1. Rb3Tl3PbCl8 (No. 166): r2SCAN+rVV10 shortest Pb–Cl bond length 2.90 Å, shortest Tl–Cl bond length 3.20 Å, shortest Rb–Cl bond length 3.24 Å